Calculated properties

## RuSi (Pm-3m), in shear on (110) along [1-11], other stresses relaxed
RPBE results
shear stress based on instantaneous area at a shear strain γ of 1.4%: 1.58 GPa
shear stress based on instantaneous area at a shear strain γ of 3.5%: 4.05 GPa
shear stress based on instantaneous area at a shear strain γ of 7%: 8.29 GPa
shear stress based on instantaneous area at a shear strain γ of 10.5%: 12.1 GPa

## gallium mononitride (F$\bar{4}$3m), shear plane (111), shear direction [1$\bar{1}$0], remaining stresses zero
RPBE results
shear stress based on instantaneous area at a shear strain γ of 21%: 12.4 GPa
shear stress based on instantaneous area at a shear strain γ of 24.5%: 13.7 GPa
shear stress based on instantaneous area at a shear strain γ of 28%: 14.8 GPa
shear stress based on instantaneous area at a shear strain γ of 31.5%: 15.7 GPa
shear stress based on instantaneous area at a shear strain γ of 35%: 16.3 GPa
shear stress based on instantaneous area at a shear strain γ of 37%: 16.4 GPa

## iridium(IV) oxide (P4$_{2}$/mnm), rutile-type, [010] shear of (001) planes, otherwise stress-free
RPBE results
shear stress based on instantaneous area at a shear strain γ of 37.6%: 35.2 GPa